Calculated properties

compound	symmetry	functional	remark	energy of mixing from CaZn5 and CaCu5 in the P6/mmm structure [meV/atom]
CaZnCu$_{4}$	Cmmm	r²SCAN	doubtful	-19.21